PbInNpCl<sub>6</sub> (P-31c) by r2SCAN+rVV10 shifted to the HSE06 gap → n(E ⊥ c) at 589 nm 1.93, RI at 589 nm (along c) 1.85